DFT results

Calculations on crystalline W₃MoC₄/a-Al₂O₃, interfacial oxygen 7 nm⁻² with r2SCAN with HSE06 band edges (remark: a learned potential made the glass; doubtful) yield a hole barrier of 3.647 eV.
Calculations on crystalline Ti₃Ag/a-HfSiO₄, interfacial oxygen 7 nm⁻² with r2SCAN (remark: a learned potential made the glass) yield a work function of the parted electrode of 3.671 eV and a unrelaxed work of separation of 1.816 J/m².
With r2SCAN+rVV10, we obtain for Au (001)/lithiophosphate-structured Li₃PO₄ (010) (remark: this method failed a lab check: a work of adhesion's change between two substrates) a work of separation of 0.58 J/m², a work of adhesion (at most twice the metal's surface energy) of 0.58 J/m² and a contact angle of 126 degrees.
Calculations on cubic ZnS (110) covered by ZnSnP₂ (110) with r2SCAN+rVV10 with dielectric-dependent hybrid r2SCAN band edges (remark: not checked against measurements) yield a valence offset (film less substrate) of 1.49 eV and a conduction offset (film less substrate) of -0.69 eV.
With dielectric-dependent PBE0, we obtain for GaN covered by a-Ga₀.₉Al₀.₁O₁.₀₉N₀.₂₇ (remark: a learned potential made the glass) a computed insulator gap of 4.055 eV.
With HSE06+SOC, we obtain for the junction between Ga₀.₆₈₇₅Al₀.₃₁₂₅N and In₀.₀₆₂₅Al₀.₄₃₇₅Ga₀.₅N (substrate: GaN(101̄0)) an electron barrier from the first layer into the second of -0.030 eV, a computed first layer's gap of 3.695 eV and a computed second layer's gap of 3.730 eV.
With r2SCAN+rVV10, we obtain for a film of Cu (100) on tetragonal BaTiO₃ (100) (remark: this method failed a lab check: work of separation) a work of separation of 1.40 J/m².
With r2SCAN+rVV10, we obtain for a film of Ti₅Al₂C₃ (0001) on Bi₂Se₃ (0001) (remark: this method failed a lab check: work of separation) a work of separation of 3.13 J/m².